Calculated properties

Formula  Space group  System  Theory  Remark  Result
BiSbTe3  P2/m  interstitial F, an ordered alloy  DD-RSH-CAM  -  distance between F and its nearest neighbor Sb in the +1 charge state 2.06 Å; distance between F and its nearest neighbor Bi in the -1 charge state 2.46 Å
stibnite antimony trisulfide  -  F_i defect  HSE06  the guest may have taken a host atom's site  distance between F and its nearest neighbor Sb in the +5 charge state 1.97 Å; distance between F and its nearest neighbor Sb in the +3 charge state 1.98 Å